compound; symmetry; case; theory; remark; substitutional energy [eV]
akimotoite (MgSiO3); R-3; Ca substituting for Mg, 1 in 8; DFT-r2SCAN; doubtful; 0.4